compound & symmetry & theory & formation energy [eV per atom] \\
\hline
orthorhombic In$_{2}$MgGeP$_{4}$ & No. 31 & DFT-r2SCAN & -0.39 \\